Calculated properties

Li2Mn2O7 [C2/c]; r²SCAN+rVV10 (remark: the magnetic order is undecided); net magnetic moment μ: 0.2 μB per atom
CuGe₇N₁₅SnZn₇ [P1], non-spin-polarized; r2SCAN; volume per atom: 12 A^3/atom
W3Re2C4 [P63/mmc], (0001) surface; the study of adsorption in HSE06 (starting from r²SCAN's structures); hydrogen adsorption energy calculated with the HSE06 hybrid functional: -0.64 eV; chlorine adsorption energy calculated with the HSE06 hybrid functional: -1.91 eV; E_ads(H) − E_ads(Cl) (HSE06): 1.27 eV
As₂Sr₆Te₅Yb₂ [R3̄m]; HSE06; calculated smallest valence-to-conduction band separation at the same k-point: 1.65 eV; calculated band gap in the presence of spin-orbit coupling: 1.09 eV
CaCu₂O₄ [I4₁/a]; r2SCAN; net magnetic moment μ: 0.0 μB per atom
PdPt₄ [R3̄m]; r2SCAN; mass density: 19.34 g/cm³; energy above the lowest-energy combination of other phases: 18 meV/atom; cohesive energy of the solid: 5.37 eV per atom; DOS at the Fermi level: 1.63 per eV per atom
CFeO₆RbSe [R3], (011̄8) surface; r²SCAN+U+rVV10 (remark: perhaps lowered by a distortion); surface energy σ: 0.5 J/m²
BaSe3S4 [P3]; HSE06; calculated smallest valence-to-conduction band separation at the same k-point: 2.12 eV